With MACE-MPA-0+D3(BJ) (machine-learned potential), we obtain for Sc2O2IBr (space group C2/m) a highest zone-centre vibration of the computed cell of 570.6 cm⁻¹.
With SevenNet-l3i5 (machine-learned potential), we obtain for BaSrI$_3$Cl (space group No. 160) a highest zone-centre vibration of the computed cell of 127.7 cm⁻¹.
Calculations on AlGaN2 (space group P4/mmm) with DFT (PBEsol) yield a highest zone-centre vibration of the computed cell of 641.3 cm⁻¹ and an energy of mixing from AlN and GaN in the Fm-3m structure of 35.34 meV/atom.
Calculations on Na$_2$AcYTe$_2$S$_2$ (space group No. 10) with r2SCAN meta-GGA yield a highest zone-centre vibration of the computed cell of 232.7 cm⁻¹.
With DFT (PBEsol), we obtain for Ba$_2$CrTaO$_6$ (space group No. 225) (remark: not the ground state) a highest zone-centre vibration of the computed cell of 777.0 cm⁻¹ and a largest spin moment on one atom of 2.424 μB.
With DFT (PBEsol), we obtain for CuGaSeS (space group No. 24) a highest zone-centre vibration of the computed cell of 327.5 cm⁻¹.
With r2SCAN+D3(BJ), we obtain for Te$_2$O$_2$SeS (space group No. 6) a highest zone-centre vibration of the computed cell of 621.2 cm⁻¹.
With DFT-LDA, we obtain for Cd2Sn2As2BiSb (space group C2) a highest zone-centre vibration of the computed cell of 206.5 cm⁻¹.